When SSe2TeZr2 (P3m1, no. 156) is calculated with r2SCAN+rVV10 (remark: doubtful: it includes the strain energy of another functional's geometry), the formation energy is -1.51 eV/atom.